Simulation summary

compound, system, method, remark, mean length of the stretching bonds [Å]
α-cristobalite SiO2(101) with a single-silanol density of 4.9 nm⁻², "band of the O-H stretch of OH bonded to Si (the lower in wavenumber of 2 such; one mode per cell) at the reacting site after the step O-SiMe3* + Al2Me6 → O-Al2Me5* + SiMe4 (earlier: SiMe3(NMe2) binds at O-H and loses NMe2 as HNMe2), supercell cross-section 1.6 nm²", rev-vdW-DF2, the product may have lower forms, 0.974
β-Si3N4(0001) with NH2 and NH coverages of 6.0 and 6.0 nm⁻², "band of the symmetric C-H stretch of CH3 bonded to N (2 modes per cell) at the reacting site after the step N-Hf(NH2)(NMe2)2* + NH3 → N-Hf(NH2)2(NMe2)* + HNMe2 (earlier: Hf(NMe2)4 binds at N-H and loses NMe2 as HNMe2, then NH3 replaces the grafted group's NMe2 with NH2, releasing HNMe2), supercell cross-section 1.5 nm²", DFT (PBEsol), another conformer than in r2SCAN+rVV10; the product may have lower forms, 1.114